Calculated properties

We ran r²SCAN+rVV10 on C₁₁H₈BrNO₃ in No. 2 and found that its electron mass (at 15° from b) is 3.7 m_e, its electron mass (at 28° from a) is 17 m_e and its electron mass (at 23° from [101]) is 24 m_e.